Crystal	Symmetry	Case	experiment	Functional	ΔE_f [eV/atom]
LaRh4Pb12	Im-3	-	-	DFT (r2SCAN)	-0.14
Sc6Mg2H11	P3m1	spin-paired calculation	-	DFT (r2SCAN)	-0.63
HfWIr2Si2	Pmn21	-	-	DFT (r2SCAN)	-0.79
NbCo3B4	P63/m	-	-	DFT-PBE	-0.41
CaPt5	P6/mmm	-	-	r2SCAN+rVV10	-0.55
Co3MnO6	R3	-	-	DFT-PBE	-1.17
rhombohedral MoB2	-	-	MoB2 (hexagonal, P6/mmm): formation enthalpy -96.2 kJ/mol (298 K)	DFT-PBEsol	-0.49
K6Ni5Mn6O23	P1	-	-	r2SCAN+U	-1.60